tetragonal V-Mo-Rh compound V<sub>5</sub>Mo<sub>4</sub>Rh (101) [No. 123] (8.9 Å thick film) was studied in r²SCAN, where its mean nearest-neighbor separation equals 2.500 Å, its film thickness measured between the outermost atomic centers equals 7.957 Å and its shortest interatomic distance equals 2.358 Å.